Simulation summary

At the HSE level, GaAlSb2 [P-4m2] (temperature: 300, grain: 20) shows a lattice thermal conductivity along the c axis at 300 K (BTE, HSE06) of 43.04 W m-1 K-1.
At the HSE level, B6P [R-3m] (temperature: 300, grain: 100) shows a lattice thermal conductivity along the c axis at 300 K (BTE, HSE06) of 206.14 W m-1 K-1. As measured, it has a thermal conductivity of 0.38 W/(cm K) (rhombohedral).
According to HSE, wurtz-stannite Ag2CdGeS4 (temperature: 300) has a lattice thermal conductivity along the c axis at 300 K (BTE, HSE06) of 1.22 W m-1 K-1.
At the HSE level, Hg2BeTe3 [Cmc21] (temperature: 300) shows a lattice thermal conductivity along the c axis at 300 K (BTE, HSE06) of 1.44 W m-1 K-1.
At the HSE level, stannite CuZn2InS4 [I-42m] (temperature: 300) shows a lattice thermal conductivity along the c axis at 300 K (BTE, HSE06) of 13.64 W m-1 K-1.
According to HSE, half-Heusler FeTiTe (temperature: 300) has a lattice thermal conductivity along the c axis at 300 K (BTE, HSE06) of 27.51 W m-1 K-1.
At the HSE level, ZnAlON [P3m1] (temperature: 300) shows a lattice thermal conductivity along the c axis at 300 K (BTE, HSE06) of 47.21 W m-1 K-1.
According to HSE, Ca3SbBO3 [P63/mmc] (temperature: 300) has a lattice thermal conductivity along the c axis at 300 K (BTE, HSE06) of 2.40 W m-1 K-1.
At the HSE level, AgCd2InS4 [Pmn21] (temperature: 300) shows a lattice thermal conductivity along the c axis at 300 K (BTE, HSE06) of 3.84 W m-1 K-1.
At the HSE level, calcio-olivine (Ca2SiO4) (temperature: 300) shows a lattice thermal conductivity along the c axis at 300 K (BTE, HSE06) of 8.30 W m-1 K-1.
According to HSE, Cu2ZnSiS4 [Pmn21] (temperature: 300) has a lattice thermal conductivity along the c axis at 300 K (BTE, HSE06) of 6.92 W m-1 K-1.
At the HSE level, ordered MgTe0.5Se0.5 [R3m] (temperature: 300) shows a lattice thermal conductivity along the c axis at 300 K (BTE, HSE06) of 10.82 W m-1 K-1.